Simulation summary

With r2SCAN, we obtain for CrKH<sub>4</sub> (P-1) a formation energy from the elements of -0.18 eV atom⁻¹.

Calculations on ZnFe<sub>3</sub>C (R-3m) with r2SCAN yield a formation energy from the elements of 0.09 eV atom⁻¹.

With r2SCAN+rVV10, we obtain for Sb<sub>4</sub>Se<sub>3</sub>SI<sub>4</sub> (Pm) a formation energy from the elements of -0.37 eV atom⁻¹.

With r2SCAN+rVV10, we obtain for MnTe2 (R-3m) a formation energy from the elements of -0.36 eV atom⁻¹. As measured, MnTe2 (Pa-3) has a formation enthalpy of -125.6 kJ/mol.